DFT results

Compound & Space group & System & Method & Remark & Result \\
\hline
Zr$_{12}$In$_3$Al & P4/mmm, No. 123 & - & DFT (r2SCAN) & - & imaginary part of the interband dielectric function at 3 eV 15; imaginary part of the interband dielectric function at 5 eV 5.1 \\
Ca4IrBi & C2/c, No. 15 & - & DFT (r2SCAN) & - & formation energy per atom -0.6 eV atom⁻¹ \\
Y$_2$SbP & R$\bar{3}$m, No. 166 & 121Sb Mössbauer resonance & r2SCAN+rVV10 & - & isomer shift at Sb nuclei (InSb standard) 1.37 mm/s; Sb quadrupole interaction eQV_zz 0.32 mm/s; V$_{zz}$ at the Sb nucleus -0.74 ×10²¹ V/m²; quadrupole asymmetry parameter for antimony 0.00 \\
X1-Lu$_2$SiO$_5$ & - & - & DFT (r2SCAN) & - & electron effective mass m$_n$* (density of states) 0.48 m0; effective conduction band density of states (300 K) 8.4e+18 per cm³; E$_{CB2}$ − E$_{CB1}$ 0.76 eV; m$_h$* 3.4 m0; m*$_{DOS}$,h 7.9 m0; hole effective density of states (Nv) at 300 K 5.6e+20 per cm³ \\
Y$_4$RuGe$_8$ & Pmm2, No. 25 & - & DFT (r2SCAN) & - & 450 nm reflectance 44 %; 550 nm reflectance 44 %; 633 nm reflectance 49 %; 650 nm reflectance 50 % \\
C$_7$H$_4$BClF$_3$KO & P2$_1$/c, No. 14 & - & r2SCAN+rVV10 & - & calculated E$_g$^dir 2.99 eV \\
Pt$_2$PdSb & P4/mmm, No. 123 & - & DFT (r2SCAN) & - & average interband contribution to Im(ε) in the 800–2500 nm range 18 \\
Ni$_2$MnIrO$_8$ & Cmmm, No. 65 & - & r2SCAN+U & - & real dielectric function ε$_1$(633 nm) 2.0; imaginary dielectric function ε$_2$(633 nm) 9.5 \\
VW$_3$Mo$_6$ & P2$_1$/m, No. 11 & - & DFT (r2SCAN) & - & average atomic basin volume of vanadium from Bader analysis 10.8 Å³; average atomic basin volume of tungsten from Bader analysis 16.6 Å³; average atomic basin volume of molybdenum from Bader analysis 15.7 Å³ \\
Mn$_4$Pd$_5$In & Pmmm, No. 47 & - & DFT (r2SCAN) & - & largest magnetic moment from the spin density integrated over an atomic sphere 4.15 μB \\
K$_3$Tm$_2$SbTe$_6$ & C2/m, No. 12 & - & r2SCAN+rVV10 shifted to the HSE06 gap & 4f levels left out & calculated offset of the absorption onset above the band gap 0.10 eV; direct-transition absorption onset at α = 10 × 10⁴ cm⁻¹ 2.63 eV; optical absorption coefficient for vertical transitions at a wavelength of 589 nm 0.00 per μm; ideal solar cell efficiency for a 0.5 μm thick absorber with direct absorption only 9.9 % \\
Rh$_4$SnSb & Cmcm, No. 63 & - & DFT (r2SCAN) & - & 450 nm reflectance 51 %; 550 nm reflectance 62 %; 633 nm reflectance 62 %; 650 nm reflectance 61 % \\
Ba$_2$CdGa$_7$ & P$\bar{4}$m2, No. 115 & - & DFT (r2SCAN) & - & 400–700 nm absorption cross section per volume of a sphere in water in the small-particle limit 12 μm²/μm³; 700–1350 nm absorption cross section per volume of a sphere in water in the small-particle limit 5.4 μm²/μm³ \\
Cs2S2 & P41212 & - & r2SCAN+rVV10 & - & energy separation ΔE to the next valence band 0.00 eV \\
PaNbVO$_6$ & P$\bar{3}$1c, No. 163 & - & r2SCAN+U & - & number of 6d electrons per protactinium atom in filled states 1.6; barycentre of the filled part of the Pa 6d band referenced to the valence band edge E$_v$ -5.37 eV; number of 5f electrons per protactinium atom in filled states 1.5; barycentre of the filled part of the Pa 5f band referenced to the valence band edge E$_v$ -3.63 eV; number of 4d electrons per niobium atom in filled states 2.5; barycentre of the filled part of the Nb 4d band referenced to the valence band edge E$_v$ -5.64 eV \\
Fr$_2$PmAgBr$_6$ & Fm$\bar{3}$m, No. 225 & - & r2SCAN+rVV10 & 4f levels left out & calculated band gap 3.8 eV \\
GdScSb & P4/nmm, No. 129 & 155Gd Mössbauer resonance & r2SCAN+rVV10 & - & δ(Gd) relative to the SmPd$_3$ source 0.52 mm/s; quadrupole asymmetry parameter for gadolinium 0.00 \\
Hg$_2$Co$_2$O$_2$(SO$_4$)$_2$·H$_2$O & Pbcm, No. 57 & - & r2SCAN+U & - & average spin moment m$_s$ per Co site including the moments it induces 3 μB \\
LaVO$_3$ & Imma, No. 74 & - & r2SCAN+U & - & hull distance 0.0 meV/atom; D$_{calc}$ 6.53 g cm⁻³ \\
CoO$_2$ & Pbcn, No. 60 & - & hybrid DFT (HSE06) & - & calculated band gap 0.4 eV \\
RbAuCl$_4$ & C2/c, No. 15 & - & r2SCAN with spin–orbit coupling & - & valence-band spin splitting 0.00 meV; linear spin-splitting coefficient for holes 0.00 eV Å; conduction-electron spin splitting 0.00 meV; linear spin-splitting coefficient of the conduction band 0.00 eV Å \\
TlMnTiCl$_6$ & Cc, No. 9 & - & r2SCAN+U+rVV10 & - & energy separation between the spin-up and spin-down valence band maxima 0.96 eV; conduction band edge splitting ΔE$_c$ between spin channels 0.63 eV \\
ScHfRu$_2$ & P4/mmm, No. 123 & - & DFT (r2SCAN) & - & average net Bader charge per Sc atom 1.52 e; average net Bader charge per Hf atom 1.49 e; average net Bader charge per Ru atom -1.51 e \\
Ca2Mg3Ag4 & Cmce & - & DFT (r2SCAN) & - & perceptual lightness L* 93; a* coordinate in CIELAB color space 0.00; CIE b* 3; chroma in the CIE L*a*b* colour space 3 \\
K$_3$AgMg$_2$F$_9$ & C2/m, No. 12 & - & DFT (r2SCAN) & - & average spin moment m$_s$ per Ag site including the moments it induces 1 μB \\
Sr$_2$BeZrS$_5$ & Cmc2$_1$, No. 36 & - & DFT (r2SCAN) & - & V$_{zz}$ at the Be nucleus -0.33 ×10²¹ V/m²; quadrupole asymmetry parameter for beryllium 0.78; Be NQCC (absolute value) 0.417 MHz; highest-frequency Be NQR line 0.229 MHz; V$_{zz}$ at the Zr nucleus -7.84 ×10²¹ V/m²; quadrupole asymmetry parameter for zirconium 0.19 \\
Au$_2$In$_3$Ga$_9$ & Immm, No. 71 & - & DFT (r2SCAN) & - & unscreened intraband plasma energy 6.02 eV; smallest principal value of unscreened ħω_p 5.58 eV; energy of the lowest plasmon mode 13.17 eV; negative of the ratio of the real to the imaginary part of the permittivity at 633 nm 0.94; solar absorptance α$_s$ (opaque) 19 %; luminous transmittance T$_{lum}$ for a 10 nm thin film 10 % \\
Ca$_2$Cu$_4$GeSi$_3$ & P$\bar{4}$m2, No. 115 & - & DFT (r2SCAN) & - & 400–700 nm absorption cross section per volume of a sphere in water in the small-particle limit 25 μm²/μm³; 700–1350 nm absorption cross section per volume of a sphere in water in the small-particle limit 5.3 μm²/μm³ \\
LaMg$_5$Cu$_2$ & Immm, No. 71 & - & DFT (r2SCAN) & - & C11 61.6 GPa; C12 40.9 GPa; C13 46.4 GPa; C22 87.1 GPa; C23 28.9 GPa; C33 78.9 GPa \\
YIr$_3$B$_4$ & P6$_3$/m, No. 176 & - & DFT (r2SCAN) & - & bulk resistivity times mean free path along the axis where the product is largest 60.5 ×10⁻¹⁶ Ω m² \\
V$_3$Ge & P4/mmm, No. 123 & - & DFT (r2SCAN) & - & total magnetic moment per atom 0.0 μB/atom \\
BaSiAs$_2$ & I$\bar{4}$2d, No. 122 & - & hybrid DFT (HSE06) & - & calculated E$_g$^dir 1.09 eV; bandgap calculated with spin–orbit coupling (SOC) 1.08 eV \\